Simulation summary

DFT (r2SCAN) gives ZnBe2Te3 (space group Cc) a formation energy per atom of -0.49 eV atom⁻¹.

r2SCAN+U predicts that rhombohedral Mn3Ni2O8 (space group R-3m, No. 166) has a largest atomic magnetic moment of 2.69 μB, a μ_0M_s of 0.75 T and an energy gain of the FM state over the most stable alternative spin configuration of -48 meV per magnetic atom.

a thermal average over PBEsol's bands (fitted to HSE06's, with spin-orbit coupling) predicts that tetragonal HfBaN2 (space group P4/nmm, No. 129) has a hole conductivity effective mass (HSE06 bands) of 0.663 m₀.

DFT (r2SCAN) predicts that hexagonal Ru3Cr (space group P63/mmc, No. 194) has an rms electron velocity at the Fermi level of 4.05 10⁵ m/s, an a-axis plasma frequency of 4.64 eV, a b-axis plasma frequency of 4.64 eV and an ω_p,c of 5.70 eV.